MoOI on Si-terminated Mo₅Si₃(110); detailed balance with unit sticking on optB88-vdW//rev-vdW-DF2 (remark: the same calculation in rev-vdW-DF2 missed its lab check on binding energies); log10 of the thermal desorption rate constant k_des in s⁻¹ at 200 °C -36.8; log10 of the thermal desorption rate constant k_des in s⁻¹ at 300 °C -27.1; log10 of the thermal desorption rate constant k_des in s⁻¹ at 400 °C -20.3
wurtzite ZnO [P6₃mc], lithium interstitial neighboring magnesium incorporated on the zinc sublattice, charge +1, Cs symmetry, local vibrational mode: the 2nd highest of 5; r²SCAN (remark: its lab check passed, but had no case like this; may lie within the host's longitudinal optical band); harmonic isotope shift for ⁷Li → ⁶Li substitution at the defect Li site 18.0 cm-1
reaction Al(CH₃)₂Cl* → Al(CH₃)Cl* + CH₃* on Al/Ni-terminated NiAl(110) precovered with 1.2 iPr-dad per nm², 1.64 nm² cell, iPr-dad: 1,4-diisopropyl-1,4-diazabutadiene; harmonic transition-state theory on r2SCAN+rVV10//rev-vdW-DF2 (remark: the same calculation in rev-vdW-DF2 missed its lab check on clean surfaces' barriers; may be too fast, as any rise to the separated fragments isn't counted); log10 of the forward rate coefficient in s⁻¹ at 200 °C 8.8; log10 of the forward rate coefficient in s⁻¹ at 300 °C 9.4; log10 of the forward rate coefficient in s⁻¹ at 400 °C 9.9; log₁₀ of the reaction probability per gas-surface collision at 300 °C, without blocking by the layer 0.0
the reaction TiBr4* + H* → TiBr3* + HBr* on Si/Ti-terminated C54-TiSi2(131) (axes a < b < c); RPBE//rev-vdW-DF2 (remark: this method puts whole depositions too far uphill); energy of reaction with all species adsorbed separately 0.29 eV
amorphous In-Ga-Zn oxide (In:Ga:Zn = 2:1:2), H atom (of a hydroxyl; nearest O at 0.987 and 1.78 Å; its O has Zn at 1.94 Å (which has 4 O), In at 2.06 Å (5 O)) at interstitial H (charge +1; as a hydroxyl; nearest metals Zn at 2.5 Å, In at 2.7 Å, Zn at 2.7 Å, In at 2.8 Å and In at 3.5 Å); r²SCAN (remark: such values missed their lab check, which had only other elements; a learned potential made the glass; includes a lasting rearrangement of the glass); ²H QCC (C_Q) 0.225 MHz; electric-field-gradient (EFG) asymmetry η 0.09
rearranged form of amorphous HfO2 with F, then modified (O replaced by 2 F: 3.3 per nm²), recoil ejection of HfF from the surface, kick along the outward normal to the group HfF as a whole, which has 6 Hf-F bonds to the surface and whose Hf lies 1.82 Å below the highest atom, 1.19 nm² cell at 0 K; r2SCAN+rVV10 on r2SCAN geometries (remark: not checked against measurements; a learned potential made the glass); E_removal (neutral HfF to infinite separation, unrelaxed) 22.72 eV
Hf₀.₅Zr₀.₅O₂:(Sc,Mo) in the polar Pca2₁ phase, on 12.5% and 6.25% of cation sites respectively, zero stress, single Hf₁₃Zr₁₃Sc₄Mo₂O₆₄ SQS, homogeneous polarization switching via Pbcm, O ions crossing the cation planes; HSE06 on r2SCAN+rVV10 geometries (remark: not checked against measurements); switching barrier E_b 192.5 meV per formula unit
tetragonal intermetallic CuAl₂ [I4/mcm], free-standing 1.1 nm thick (100) film, atomic layers: 11, termination: Al on both faces, as-cut spacing to next Al layer: 1.09 Å, adsorbate: ordered F on top face, coverage: 3.5 atoms/nm², temperature: 300 K, transport direction: [001]; RPBE on rescaled r2SCAN geometries (remark: not checked against measurements; partly reconstructed from the ideal cut); ballistic Landauer conductance per unit width at μ − E_F = -0.2 eV 12.6 G₀/nm; ballistic Landauer conductance per unit width at μ − E_F = -0.1 eV 12.9 G₀/nm; ballistic Landauer conductance per unit width at μ − E_F = +0.1 eV 11.5 G₀/nm; ballistic Landauer conductance per unit width at μ − E_F = +0.2 eV 10.9 G₀/nm
an extra Sb atom in organosilicate glass (SiCOH) with one methyl group to three Si, charge 0, mean over cells; r2SCAN+rVV10 on r2SCAN geometries (remark: not checked against measurements; the glass is a bond-switching model); E_m (10 Å, from lowest-energy site) 2.21 eV
amorphous multicomponent oxide with In, Ga and Zn cations in a mole ratio of 3:1:1, O atom (bonded to 4 In; 3.14 Å from the defect) at interstitial H (charge -1; as a hydroxyl; nearest metals In at 2.6 Å, Zn at 2.8 Å, In at 2.8 Å, In at 2.9 Å and In at 3.0 Å); r²SCAN (remark: such values missed their lab check; a learned potential made the glass; it may ionize in a larger cell; metals trap two of the electrons, and in HSE06 such forms are almost never as stable as charge +1; includes a lasting rearrangement of the glass); ¹⁷O QCC (C_Q) 2.32 MHz; electric-field-gradient (EFG) asymmetry η 0.37
H₂ on Mo(321) precovered with 1.8 ethylbenzene molecules per nm², 1.67 nm² cell, PhEt: ethylbenzene; RPBE//rev-vdW-DF2 (remark: the same calculation in rev-vdW-DF2 missed its lab check on clean surfaces; it may split as it lands); adsorption energy E_ads (negative = bound) 0.00 eV
the reaction HCOOH* → COOH* + H* on Ru(10-15) precovered with 1.8 PhEt per nm², 1.69 nm² cell, PhEt: ethylbenzene; r2SCAN+rVV10//rev-vdW-DF2 (remark: not checked against measurements; an adsorbed state may be short-lived); energy of reaction with all species adsorbed separately -0.64 eV
wurtzite GaN, platinum interstitial, charge +3, spin 1/2, about C1 symmetry, nucleus: Ga with 4 N at 1.89 to 1.99 Å and 1 Ga at 2.73 Å, 3.94 Å from the atom with the most spin; DD-PBE0 on HSE06 geometries (remark: this charge is never the stable one; the isotropic part lacks core polarization); Fermi contact term for ⁶⁹Ga 12.4 MHz; ⁶⁹Ga anisotropic hyperfine parameter b (A∥ = a + 2b) 7.48 MHz
the aqueous equilibrium [Au(NO3)(H2O)3]²⁺ + NO3⁻ ⇌ [Au(NO3)2(H2O)2]⁺ + H2O, ligand, in any protonation state: nitrate; r2SCAN-D4/SMD//B3LYP-D4 with no outer waters (remark: the same calculation in ωB97M-V/SMD missed its lab check; the method's mean absolute error on like measurements is 10.1 log units); log K for binding at 25 °C 11.8
β-Ga₂O₃ [C2/m], rhenium incorporated on the gallium sublattice, Ga site surrounded by 6 O atoms averaging 2.00 Å away, m_tot(q = +4) = 0 μB, m_tot(q = +3) = 1 μB, q = +4 not in its ground-state configuration; HISS (remark: such values missed their lab check); structural relaxation energy of the q = +4 state from the atomic positions of the q = +3 state 1.18 eV; Huang–Rhys factor in charge state +4, starting from the geometry of charge state +3 36; ħω_eff, charge state q = +4, along the +4/+3 configuration coordinate 28 meV; structural relaxation energy of the q = +3 state from the atomic positions of the q = +4 state 1.31 eV; Huang–Rhys factor in charge state +3, starting from the geometry of charge state +4 37; ħω_eff, charge state q = +3, along the +4/+3 configuration coordinate 31 meV
W(CO)6 adsorbed on Ge(100)-(2×1), with one OH and one H on each dimer, and every OH on the same side of the row, coverage 0.78 per nm², intact; ωB97M-V//r2SCAN+rVV10 (remark: not checked against measurements); adsorption energy (negative if bound) -0.64 eV
wurtzite AlN, nitrogen vacancy neighboring zinc incorporated on the aluminum sublattice, charge -1, spin 1/2, about Cs symmetry, nucleus: N with 4 Al at 1.87 to 1.91 Å, 4.84 Å from the atom with the most spin, mean of 2 alike; HSE06; atomic p spin population ρ_p (PAW sphere) 0.019 electrons
Si dangling bond (backed by three N) with the Si replaced by As, near the interface of Si₃N₄ on the polar faces of GaN, 1.0 Å into amorphous Si₃N₄ from interface 2 (N face, (000-1), of GaN); HISS (remark: one site in one model; a metastable level in HSE06; the same calculation in HSE06 missed its lab check); Fermi level position above the GaN VBM where the stable charge state changes between 0 and -1 3.70 eV
V_N defect in the interface region of SiO₂ on GaN(1-100), 1.7 Å into the GaN from interface 1, total charge +1, reaction: the N vacancy + H2 → 2 H on its cations; r2SCAN + transition-state theory with a kT/h prefactor (remark: one path at one site in one model; may include a change elsewhere in the stack; not checked against measurements); base-10 logarithm of the reverse rate constant (s⁻¹) including zero-point energy at 125 °C -6.2; base-10 logarithm of the reverse rate constant (s⁻¹) including zero-point energy at 400 °C 1.8
SiN(CH₃)₂* on CsCl-structured RuSi(110), Ru/Si-terminated, precovered with 6.2 C nm⁻², slab cell with a surface area of 0.97 nm²; RPBE//rev-vdW-DF2 (remark: the same calculation in rev-vdW-DF2 missed its lab check on clean surfaces; the surface itself rearranges; the layer rearranges into a higher form than its reference, and a lower one may exist; an adsorbed state may be short-lived; may include a further rebuilding of the surface); formation energy with CH₄(g), NH₃(g), SiH₄(g) and H₂(g) as reference species 2.33 eV; change in adsorbate binding energy from the clean surface (positive = weakened, negative = strengthened) 0.94 eV
one Sr adatom on free-standing monolayer 1H-MoS₂ carrying a columnar O double substitution of S; rev-vdW-DF2 on r2SCAN+rVV10 geometries (remark: not checked against measurements; may not be converged; assumes that the spin changes freely); trans-sheet penetration energy barrier measured from the as-landed position 6.96 eV
silanol-terminated SiO₂ (α-cristobalite, (101) face) with 4.9 single ≡Si–OH sites per nm², N atom (in C4H13MoN2O; bonded to 2 C and Mo; one of 2 alike) of the adsorbed product of the step O-Mo(NMe2)3* + H2O → O-Mo(NMe2)2(OH)* + HNMe2 (earlier: Mo(NMe2)4 binds at O-H and loses NMe2 as HNMe2), coverage = 0.61/nm2; PBEsol ΔSCF on r2SCAN+rVV10 geometries (remark: not checked against measurements; not fully relaxed in its magnetic state; the product may have lower forms); N 1s chemical shift of binding energy relative to N bonded to 2 C and Mo in free-molecule Mo(NMe2)4 0.75 eV
amorphous In-Zn oxide (In:Zn = 2:1), O atom (of a hydroxyl; neighbours Zn at 2.13 Å (which has 5 O), In at 2.17 Å (6 O), In at 2.27 Å (6 O); H at 0.978 Å; 0.98 Å from the defect) at interstitial H (charge +1; as a hydroxyl; nearest metals Zn at 2.4 Å, In at 2.5 Å, Zn at 2.5 Å, In at 2.9 Å and Zn at 3.1 Å); r²SCAN (remark: such values missed their lab check; a learned potential made the glass); ¹⁷O QCC (C_Q) -5.52 MHz; electric-field-gradient (EFG) asymmetry η 0.72
reactant complex of the gas-phase ligand exchange Ta((CH3)3CN)(N(CH3)2)3 + Al(CH3)2Cl → Ta((CH3)3CN)(N(CH3)2)2Cl + Al(N(CH3)2)(CH3)2, singlet spin state; r2SCAN-D4//ωB97X-D3(BJ) (remark: not checked against measurements); H − H(separated reactants) at 298 K -151.8 kJ/mol